[r²SCAN] zinc-blende ZnTe: BTE-calculated LTC along the a axis at 300 K using r2SCAN = 19.07 W m⁻¹ K⁻¹, lattice thermal cond. κ_latt ∥ b (T = 300 K, r2SCAN, Boltzmann eq.) = 19.07 W m⁻¹ K⁻¹, κL along c at 300 K (r2SCAN-BTE) = 19.07 W m⁻¹ K⁻¹, Λ50 at 300 K (phonon BTE, r2SCAN) = 464.3 nm, direction-averaged phonon thermal conductivity of the isotopically pure crystal at 300 K from the Boltzmann transport equation with r2SCAN = 19.89 W m⁻¹ K⁻¹, four-phonon scattering rate of heat-carrying phonons normalized to their total rate at 300 K (Boltzmann equation, r2SCAN functional) = 23.0 % [lab value: thermal conductivity 0.18 W/(cm K) (cubic, 300 K)]
[a fit to the RPA's screening (on r²SCAN's bands)] wurtzite magnesium telluride in P6_3mc: screening parameter μ = 1.09 Å⁻¹
[Boltzmann equation in the hybrid HSE06, with P's mass set to 121.8] Sn2Cd2Sb3P in C2, temperature: 300, mass of: P, mass: 121.8 (remark: k-mesh untested): BTE-calculated LTC along the b axis at 300 K using the HSE06 hybrid functional with one element assigned a different mass = 5.21 W m⁻¹ K⁻¹, c-axis κL at 300 K (HSE06, phonon BTE, one element's mass modified) = 4.92 W m⁻¹ K⁻¹
[r²SCAN+rVV10, from the optical spectrum] Sr4TlO5 in I4/m: ħω_p (Drude) = 1.79 eV